Computed values

A surface Ge atom (bonded to 2 Ge, and to Mo of the adsorbate; 0.1 Å below the adsorbate-free surface's top heavy atom) beside the adsorbed product of the step MoO2Cl* → MoO2* + Cl* (earlier: MoO2Cl2 dissociates at its bond to Cl) on bare Ge(100) slab with p(2×2) dimer buckling (adsorbed at a surface density of 0.78 × 10¹⁴ per cm²) was studied in r²SCAN+rVV10 (remark: the product may have lower forms), where its smallest bond length d(Ge–Ge) equals 2.47 angstrom, its longest Ge–Ge bond length equals 2.49 angstrom and its d(Ge–Mo_ads) equals 2.43 angstrom.